{"formula": "CsVBr3", "sg": "P63/mmc", "case": "(11-20) surface, 11.2 Å film", "xc": "GGA-PBEsol", "remark": "not the ground state", "⟨dNN⟩ [Å]": 2.777, "z_max − z_min of the slab's atomic positions [Å]": 10.90, "minimum interatomic distance [Å]": 2.553}
{"formula": "ScIn2Ga3Al6P12", "sg": "P1", "xc": "GGA-PBE", "harmonic mean of the directional hole effective masses [m₀]": 0.462}
{"formula": "Ni3PdPt2Si3", "sg": "Amm2", "xc": "WC", "electronic DOS in a window of about ±0.4 eV centered on the Fermi energy [states/eV per atom]": 0.271}
{"formula": "Pt2InAs(100)", "sg": "Pmn21", "case": "3.7-Å-thick slab", "xc": "DFT-LDA", "calculated Eg [eV]": 0.00}
{"formula": "Ga2TeSe", "case": "sheet", "xc": "SevenNet-0 (machine-learned potential)", "formation energy from the elements [eV/atom]": -0.50}
{"formula": "NbTiO4(100)", "sg": "I-4m2", "case": "5.9-Å-thick slab", "xc": "GGA-PBEsol", "electron work function [eV]": 3.53}
{"formula": "TiSnS2Se2", "sg": "P2/m", "xc": "PBE+D3(BJ)", "mean interlayer d-spacing [Å]": 5.687}
{"formula": "Ti3Nb3Al2C4", "sg": "P-3m1", "case": "indium atom occupying an aluminum lattice site, doped with 16.7% indium", "xc": "GGA-PBEsol", "electronic DOS in a window of about ±0.4 eV centered on the Fermi energy [states/eV per atom]": 0.308}